| compound | space group | case | theory | remark | result |
|---|---|---|---|---|---|
| Ni3Ge | I4/mmm, no. 139 | (100) surface plane, 3.6 Å thick | WC | doubtful | density of states within about 0.2 eV of the Fermi level 1.179 states/eV per atom |
| ScIrGa2 | P2_1/m, no. 11 | (001) surface plane, 4.8 Å thick | BEEF-vdW | - | density of states within about 0.2 eV of the Fermi level 0.676 states/eV per atom |
| MgAg2Cu | Fm-3m, no. 225 | (110) surface plane, 8.9 Å thick | HSE06 | - | density of states within about 0.2 eV of the Fermi level 0.333 states/eV per atom |
| La6GaSn2 | - | (10-10) slab, roughly 7 angstroms thick, using the ordered phase's crystallographic axes | HSE06 | - | density of states within about 0.2 eV of the Fermi level 0.964 states/eV per atom |
| Zn2Al3 | P-3m1, no. 164 | - | rMS-RPBEl | - | density of states within about 0.2 eV of the Fermi level 0.355 states/eV per atom |
| SrMg2Zn2 | I4/mmm | (100) surface, 13.3 Å film | PBEsol | - | density of states within about 0.2 eV of the Fermi level 0.622 states/eV per atom |
| Ag7Cu2 | C2/m, no. 12 | (100) surface plane, 4.3 Å thick | PBEsol | doubtful | density of states within about 0.2 eV of the Fermi level 0.341 states/eV per atom |
| Co2Pt | C2/m | (100) surface, 15.4 Å film | HSE06 | - | density of states within about 0.2 eV of the Fermi level 0.249 states/eV per atom; spin polarisation near the Fermi level -16.15 %; largest spin moment on one atom 2.320 μB |